transition-state theory on rev-vdW-DF2//r2SCAN+rVV10 run on amorphous SiO₂ surface with an OH density of 4.1 nm⁻², reaction O-[C3H9Si]* + HfCp2Cl2 → O-Hf(C5H5)2Cl* + [C3H9Si]Cl (HfCp2Cl2 = dichlorobis(cyclopentadienyl)hafnium) at a full inhibitor layer of (dimethylamino)trimethylsilane (bound by SiMe3(NMe2) + H* → SiC3H9* + C2H7N; 2.8 per nm²), less one molecule per cell,, 1.45 nm² cell, gas at 10 Pa (remark: not checked against measurements; a higher saddle may lie on the way; one patch of a glass that a learned potential made; the slab has a lower form; with estimated vibrations) finished: lg(k/s⁻¹) for the reaction starting from the adsorbed state, 250 °C = -18.1